{"formula": "fluorinated monoclinic HfO2(-111) surface (18.3 F/nm²)", "case": "surface O atom (bonded to 3 Hf; 3.3 Å below the adsorbate-free surface's top heavy atom; one of 2 alike) beside intact adsorbed Zr(NMe2)4, at a coverage of 0.76/nm²", "xc": "r2SCAN+rVV10", "remark": "the surface is metastable, as it has a lower form; a bond of the surface opens", "length of the shortest oxygen–hafnium bond [Å]": 2.04, "max. O-Hf bond distance [Å]": 2.15}